Crystal; Symmetry; Method; Remark; E_f [eV/atom]; experimental value
Li1 Pt1 Sc1 Si1; F-43m; WC; -; -0.94; -
Al1 Ga1 Pb1 Se4; P4/nbm; LDA; doubtful: it includes the strain energy of another functional's geometry; -0.64; -
In1 P3 S3 Tl4; Pmm2; PBEsol+D3(BJ); doubtful: it includes the strain energy of another functional's geometry; 0.01; -
Ti2PtAl5; Cmmm; PBEsol; -; -0.65; -
K2ThSnSeS3; Pm; r2SCAN; -; -1.57; -
Ba2 Fe1 O6 Zr1; Fm-3m; BEEF-vdW; -; -2.65; -
Mg2 O5 S1 Sc1 W1; P1; HSE06; -; -2.35; -
Al1 Nb1; Cm; HSE06; doubtful: it includes the strain energy of another functional's geometry; -0.32; -
ordered Ge0.8Sn0.1Si0.1; Cm; HSE06; doubtful: it includes the strain energy of another functional's geometry; 0.03; -
ordered Hf0.5Zr0.5GeO4; Cmmm; r2SCAN; -; -2.68; -
ordered Mg0.5Cd0.25Hg0.25Te; Pm; HSE06; -; -0.67; -
In1 N5 Sc2 Y2; Immm; SCAN; doubtful: it includes the strain energy of another functional's geometry; -1.63; -
Al6 Hf4 Nb1 W1; C2/m; MS-PBEl; -; -0.28; -
GaPSSe3; P1; r2SCAN-L; -; -0.37; -
Cu1 Pt1 Y2; Amm2; HSE06; -; -0.87; -
ordered CdSiP0.5As1.5; C2; r2SCAN+SOC; -; -0.23; -
Ru6 Ta1 Ti1; P4/mmm; PBEsol; -; -0.18; -
In4NPSbAs; I-4; PET-OMat-S (machine-learned potential); -; -0.05; -
Ca1 N6; Fddd; TPSS; doubtful: it includes the strain energy of another functional's geometry; -0.07; formation enthalpy 14.6 kJ/mol, or 0.0216 eV/atom
ordered K0.5Rb0.5Te0.5Se0.5; P3m1; PBEsol; -; -0.84; -
Al1 Fe2 Mn2; R-3m; r2SCAN+rVV10; -; -0.09; -
ordered In0.2Al0.8Sb0.8P0.2; Cm; r2SCAN+SOC; -; -0.31; -
Zn2Hf2SO5; P1; MACE-MPA-0 (machine-learned potential); -; -2.48; -
As2 Ba1 Be1 Sr1; Cmc21; optB88-vdW; doubtful: it includes the strain energy of another functional's geometry; -0.97; -
Ba1 F5 Lu1; P4/mmm; PBEsol; -; -3.98; -
Hf1 Nb2 Pt1; P42/mmc; rSCAN; doubtful: it includes the strain energy of another functional's geometry; -0.52; -
Ru3 Ti1; P63/mmc; r2SCAN; -; -0.22; -
Rb1 Sc1 Se2; R-3m; vdW-DF; -; -1.79; -
Ga1 Nb2 Pb1 Sb2; P-4m2; PET-OMat-S (machine-learned potential); -; -0.07; -
Pb4 Se4 Sn1 Te1; R3m; LDA; -; -0.46; -
C1 Si3; P31m; r2SCAN; -; 0.07; -
ordered Li0.5Na0.5Cl; I-42d; SevenNet-l3i5+D3(BJ) (machine-learned potential); -; -1.89; -